Calculations on Zn at the Σ5 (310)[001] symmetric tilt grain boundary in fcc Al (substituting for Al 1.8 Å from the boundary plane, one solute atom per 1.01 nm²) with r2SCAN (remark: this method missed its lab check) yield an E_seg vs. substitutional solute in bulk Al (E_seg < 0: segregation favored) of -0.08 eV.